Calculated properties

ωB97M-V/SMD//B3LYP-D4 gives the transition state in the aqueous cleavage of the Si-N bond of Si(CH3)2(NH2)-NHSiH3 (a cluster model of SiCN) by water (3 further explicit waters, in pure water, direct path with no adduct; at this point: Si-O forms, Si-N breaks and H transfer) a Si–N(leaving group) Wiberg bond index of 0.52, an IAO charge on the central Si atom of 1.57 e, an IAO partial charge of the leaving nitrogen atom of -0.94 e and a forming-bond Si–O Wiberg index of 0.13.

ωB97M-V/SMD//B3LYP-D4 gives the first transition state in the aqueous cleavage of the Si-N bond of Si(NH2)2-NH in the ring Si(NH2)2NH(SiH2NH)2 (a cluster model of silicon nitride) by water (helped by H3PO4) (3 further explicit waters, etchant at 1 mol/L, associative path; at this point: Si-O forms) a Si–N(leaving group) Wiberg bond index of 0.79, an IAO charge on the central Si atom of 1.72 e, an IAO partial charge of the leaving nitrogen atom of -1.19 e and a forming-bond Si–O Wiberg index of 0.21.

ωB97M-V/SMD//B3LYP-D4 gives the first activated complex in the rupture of the Si–N linkage of Si(NH₂)₃-NHSiH₃ (cluster representing silicon nitride) by H2O with the participation of H₃PO₄ in the aqueous phase (3 further explicit waters, etchant at 1 mol/L, associative path; at this point: Si-O forms) a Si–N(leaving group) Wiberg bond index of 0.79, an IAO charge on the central Si atom of 1.74 e, an IAO partial charge of the leaving nitrogen atom of -1.19 e and a forming-bond Si–O Wiberg index of 0.16.

ωB97M-V/SMD//B3LYP-D4 gives the second intermediate in the aqueous cleavage of the Si-N bond of Si(NHSiH3)(NH2)2-NH2 (a cluster model of silicon nitride) by F⁻ (3 further explicit waters, etchant at 1 mol/L, associative path; at this point: adduct) a Si–N(leaving group) Wiberg bond index of 0.43, an IAO charge on the central Si atom of 1.75 e, an IAO partial charge of the leaving nitrogen atom of -0.79 e and a WBI(Si–F, new bond) of 0.45.

ωB97M-V/SMD//B3LYP-D4 gives the third transition state in the aqueous cleavage of the Si-N bond of Si(NHSiH3)2F-NHSiH3 (a cluster model of silicon nitride) by NH2OH (by its O) (3 further explicit waters, etchant at 1 mol/L, associative path; at this point: Si-N breaks) a Si–N(leaving group) Wiberg bond index of 0.15, an IAO charge on the central Si atom of 1.84 e and an IAO partial charge of the leaving nitrogen atom of -1.00 e.

ωB97M-V/SMD//B3LYP-D4 predicts that the second transition state in the aqueous cleavage of the Si-N bond of Si(OSiH3)(NH2)2-NHSiH3 (a cluster model of silicon oxynitride) by acid hydrolysis with H3O⁺ (3 further explicit waters, etchant at 1 mol/L, associative path; at this point: H transfer) has a Si–N(leaving group) Wiberg bond index of 0.78, an IAO charge on the central Si atom of 1.76 e and an IAO partial charge of the leaving nitrogen atom of -1.18 e.

ωB97M-V/SMD//B3LYP-D4 predicts that the second transition state in the aqueous cleavage of the Si-N bond of Si(NH2)3-NH2 (a cluster model of silicon nitride) by acetic acid (3 further explicit waters, etchant at 1 mol/L, associative path; at this point: Si-N breaks) has a Si–N(leaving group) Wiberg bond index of 0.12, an IAO charge on the central Si atom of 1.76 e and an IAO partial charge of the leaving nitrogen atom of -0.84 e.

ωB97M-V/SMD//B3LYP-D4 gives the second intermediate in the aqueous cleavage of the Si-N bond of Si(NH2)2F-NHSiH3 (a cluster model of silicon nitride) by water (helped by H2PO4⁻) (3 further explicit waters, etchant at 1 mol/L, associative path; at this point: adduct) a Si–N(leaving group) Wiberg bond index of 0.80, an IAO charge on the central Si atom of 1.82 e, an IAO partial charge of the leaving nitrogen atom of -1.18 e and a WBI(Si–O, new bond) of 0.45.

ωB97M-V/SMD//B3LYP-D4 gives the second transition state in the aqueous cleavage of the Si-N bond of Si(OH)3-NH2 (a cluster model of silicon nitride) by acid hydrolysis with H3O⁺ (3 further explicit waters, etchant at 1 mol/L, associative path; at this point: H transfer) a Si–N(leaving group) Wiberg bond index of 0.44, an IAO charge on the central Si atom of 1.87 e and an IAO partial charge of the leaving nitrogen atom of -0.76 e.

ωB97M-V/SMD//B3LYP-D4 gives the second intermediate in the aqueous cleavage of the Si-N bond of SiF3-NH2 (a cluster model of silicon nitride) by F⁻ (3 further explicit waters, etchant at 1 mol/L, associative path; at this point: adduct) a Si–N(leaving group) Wiberg bond index of 0.63, an IAO charge on the central Si atom of 1.95 e, an IAO partial charge of the leaving nitrogen atom of -1.00 e and a WBI(Si–O, new bond) of 0.34.

ωB97M-V/SMD//B3LYP-D4 gives the first transition state in the aqueous cleavage of the Si-N bond of Si(NH2)F2-NH2 (a cluster model of silicon nitride) by HF with H3O⁺ (3 further explicit waters, etchant at 1 mol/L, its parts already together, associative path; at this point: Si-F forms and H transfer) a Si–N(leaving group) Wiberg bond index of 0.93, an IAO charge on the central Si atom of 1.98 e, an IAO partial charge of the leaving nitrogen atom of -1.05 e and a forming-bond Si–F Wiberg index of 0.13.

ωB97M-V/SMD//B3LYP-D4 gives the fourth transition state in the aqueous cleavage of the Si-N bond of Si(NH2)2(OH)-NHSiH3 (a cluster model of silicon nitride) by acetic acid (3 further explicit waters, etchant at 1 mol/L, associative path; at this point: Si-O forms) a Si–N(leaving group) Wiberg bond index of 0.73, an IAO charge on the central Si atom of 1.78 e, an IAO partial charge of the leaving nitrogen atom of -1.18 e and a forming-bond Si–O Wiberg index of 0.12.

ωB97M-V/SMD//B3LYP-D4 gives the first transition state in the aqueous cleavage of the Si-N bond of Si(NH2)F2-N(SiH3)2 (a cluster model of silicon nitride) by water (3 further explicit waters, in pure water, associative path; at this point: Si-O forms) a Si–N(leaving group) Wiberg bond index of 0.78, an IAO charge on the central Si atom of 1.93 e, an IAO partial charge of the leaving nitrogen atom of -1.34 e and a forming-bond Si–O Wiberg index of 0.11.

ωB97M-V/SMD//B3LYP-D4 gives the first intermediate in the aqueous cleavage of the Si-N bond of Si(NHSiH3)2F-NHSiH3 (a cluster model of silicon nitride) by water (helped by H2PO4⁻) (3 further explicit waters, etchant at 1 mol/L, associative path; at this point: adduct) a Si–N(leaving group) Wiberg bond index of 0.73, an IAO charge on the central Si atom of 1.76 e, an IAO partial charge of the leaving nitrogen atom of -1.15 e and a WBI(Si–O, new bond) of 0.41.

ωB97M-V/SMD//B3LYP-D4 predicts that the second intermediate in the aqueous cleavage of the Si-N bond of Si(NHSiH3)2(OH)-NHSiH3 (a cluster model of silicon nitride) by H2SO4 (3 further explicit waters, etchant at 1 mol/L, its parts already together, associative path; at this point: adduct) has a Si–N(leaving group) Wiberg bond index of 0.41, an IAO charge on the central Si atom of 1.74 e and an IAO partial charge of the leaving nitrogen atom of -0.93 e.

ωB97M-V/SMD//B3LYP-D4 predicts that the second intermediate in the aqueous cleavage of the Si-N bond of Si(OSiH3)2(NH2)-NHSiH3 (a cluster model of silicon oxynitride) by water (3 further explicit waters, in pure water, associative path; at this point: adduct) has a Si–N(leaving group) Wiberg bond index of 0.36, an IAO charge on the central Si atom of 1.81 e and an IAO partial charge of the leaving nitrogen atom of -0.93 e.

ωB97M-V/SMD//B3LYP-D4 predicts that the sixth intermediate in the aqueous cleavage of the Si-N bond of Si(NH2)2F-NHSiH3 (a cluster model of silicon nitride) by acetic acid (3 further explicit waters, etchant at 1 mol/L, associative path; at this point: adduct) has a Si–N(leaving group) Wiberg bond index of 0.43, an IAO charge on the central Si atom of 1.78 e and an IAO partial charge of the leaving nitrogen atom of -0.91 e.

ωB97M-V/SMD//B3LYP-D4 gives the second transition state in the aqueous cleavage of the Si-N bond of Si(SiH3)(NH2)2-NHSiH3 (a cluster model of silicon-rich nitride) by HF (3 further explicit waters, etchant at 1 mol/L, associative path; at this point: 2 H transfers) a Si–N(leaving group) Wiberg bond index of 0.83, an IAO charge on the central Si atom of 1.42 e and an IAO partial charge of the leaving nitrogen atom of -1.17 e.

ωB97M-V/SMD//B3LYP-D4 gives the fourth transition state in the aqueous cleavage of the Si-N bond of Si(NHSiH3)(NH2)2-NHSiH3 (a cluster model of silicon nitride) by HF2⁻ (3 further explicit waters, etchant at 1 mol/L, associative path; at this point: Si-N breaks) a Si–N(leaving group) Wiberg bond index of 0.10, an IAO charge on the central Si atom of 1.83 e and an IAO partial charge of the leaving nitrogen atom of -1.01 e.

ωB97M-V/SMD//B3LYP-D4 gives the first intermediate in the aqueous cleavage of the Si-N bond of Si(NH2)F2-NHSiH3 (a cluster model of silicon nitride) by water (helped by H3PO4) (3 further explicit waters, etchant at 1 mol/L, associative path; at this point: adduct) a Si–N(leaving group) Wiberg bond index of 0.79, an IAO charge on the central Si atom of 1.91 e, an IAO partial charge of the leaving nitrogen atom of -1.17 e and a WBI(Si–O, new bond) of 0.63.

ωB97M-V/SMD//B3LYP-D4 predicts that the intermediate in the aqueous cleavage of the Si-N bond of Si(OSiH3)2(OH)-NHSiH3 (a cluster model of silicon oxynitride) by acid hydrolysis with H3O⁺ (3 further explicit waters, etchant at 1 mol/L, associative path; at this point: adduct) has a Si–N(leaving group) Wiberg bond index of 0.44, an IAO charge on the central Si atom of 1.86 e and an IAO partial charge of the leaving nitrogen atom of -0.93 e.

ωB97M-V/SMD//B3LYP-D4 predicts that the sixth transition state in the aqueous cleavage of the Si-N bond of Si(NH2)2F-NHSiH3 (a cluster model of silicon nitride) by H2F3⁻ (3 further explicit waters, etchant at 1 mol/L, associative path; at this point: Si-N breaks) has a Si–N(leaving group) Wiberg bond index of 0.06, an IAO charge on the central Si atom of 1.94 e and an IAO partial charge of the leaving nitrogen atom of -1.03 e.

ωB97M-V/SMD//B3LYP-D4 gives the first intermediate in the aqueous cleavage of the Si-N bond of Si(NH2)3-NHSi(NH2)3 (a cluster model of silicon nitride) by F⁻ (3 further explicit waters, etchant at 1 mol/L, associative path; at this point: adduct) a Si–N(leaving group) Wiberg bond index of 0.72, an IAO charge on the central Si atom of 1.73 e, an IAO partial charge of the leaving nitrogen atom of -1.19 e and a WBI(Si–F, new bond) of 0.39.

ωB97M-V/SMD//B3LYP-D4 predicts that the fourth intermediate in the aqueous cleavage of the Si-N bond of Si(NH2)2(OH)-NHSiH3 (a cluster model of silicon nitride) by water (helped by NH3) (3 further explicit waters, etchant at 1 mol/L, associative path; at this point: adduct) has a Si–N(leaving group) Wiberg bond index of 0.37, an IAO charge on the central Si atom of 1.75 e and an IAO partial charge of the leaving nitrogen atom of -0.93 e.

ωB97M-V/SMD//B3LYP-D4 predicts that the fifth intermediate in the aqueous cleavage of the Si-N bond of SiH(NH2)2-NHSiH3 (a cluster model of hydrogen-rich nitride or polysilazane) by water (helped by H3PO4) (3 further explicit waters, etchant at 1 mol/L, associative path; at this point: adduct) has a Si–N(leaving group) Wiberg bond index of 0.74, an IAO charge on the central Si atom of 1.52 e, an IAO partial charge of the leaving nitrogen atom of -1.18 e and a WBI(Si–O, new bond) of 0.77.

ωB97M-V/SMD//B3LYP-D4 predicts that the second intermediate in the aqueous cleavage of the Si-N bond of Si(OPO(OH)2)(OH)2-NHSiH3 (a cluster model of nitride in phosphoric acid) by F⁻ (3 further explicit waters, etchant at 1 mol/L, associative path; at this point: adduct) has a Si–N(leaving group) Wiberg bond index of 0.40, an IAO charge on the central Si atom of 1.90 e, an IAO partial charge of the leaving nitrogen atom of -0.95 e and a WBI(Si–F, new bond) of 0.52.

ωB97M-V/SMD//B3LYP-D4 predicts that the second transition state in the aqueous cleavage of the Si-N bond of Si(NH2)2-NH in the ring Si(NH2)2NH(SiH2NH) (a cluster model of silicon nitride) by HF2⁻ (3 further explicit waters, etchant at 1 mol/L, associative path; at this point: Si-N breaks) has a Si–N(leaving group) Wiberg bond index of 0.21, an IAO charge on the central Si atom of 1.80 e and an IAO partial charge of the leaving nitrogen atom of -1.00 e.

ωB97M-V/SMD//B3LYP-D4 gives the third intermediate in the aqueous cleavage of the Si-N bond of Si(NH2)2(OH)-NHSiH3 (a cluster model of silicon nitride) by water (helped by H2SO4) (3 further explicit waters, etchant at 1 mol/L, its parts already together, associative path; at this point: adduct) a Si–N(leaving group) Wiberg bond index of 0.56, an IAO charge on the central Si atom of 1.81 e and an IAO partial charge of the leaving nitrogen atom of -0.98 e.

ωB97M-V/SMD//B3LYP-D4 gives TS3 (Si–N bond cleavage by H₃PO₄, Si nitride model cluster Si(NHSiH₃)(NH₂)₂-NH₂, aqueous phase) (3 further explicit waters, etchant at 1 mol/L, associative path; at this point: H transfer) a Si–N(leaving group) Wiberg bond index of 0.45, an IAO charge on the central Si atom of 1.75 e and an IAO partial charge of the leaving nitrogen atom of -0.77 e.

ωB97M-V/SMD//B3LYP-D4 predicts that the fifth transition state in the aqueous cleavage of the Si-N bond of Si(NH2)2F-NHSiH3 (a cluster model of silicon nitride) by two HF (3 further explicit waters, etchant at 1 mol/L, its parts already together, associative path; at this point: Si-N breaks) has a Si–N(leaving group) Wiberg bond index of 0.07, an IAO charge on the central Si atom of 1.94 e and an IAO partial charge of the leaving nitrogen atom of -1.02 e.

ωB97M-V/SMD//B3LYP-D4 predicts that the fifth transition state in the aqueous cleavage of the Si-N bond of Si(NH2)2F-NHSiH3 (a cluster model of silicon nitride) by water (2 further explicit waters, in pure water, associative path; at this point: Si-N breaks) has a Si–N(leaving group) Wiberg bond index of 0.17, an IAO charge on the central Si atom of 1.82 e and an IAO partial charge of the leaving nitrogen atom of -0.98 e.

ωB97M-V/SMD//B3LYP-D4 predicts that the first transition state in the aqueous cleavage of the Si-N bond of Si(NH2)2(OH)-NHSiH3 (a cluster model of silicon nitride) by water (helped by F⁻) (3 further explicit waters, etchant at 1 mol/L, associative path; at this point: Si-O forms) has a Si–N(leaving group) Wiberg bond index of 0.75, an IAO charge on the central Si atom of 1.74 e, an IAO partial charge of the leaving nitrogen atom of -1.19 e and a forming-bond Si–O Wiberg index of 0.17.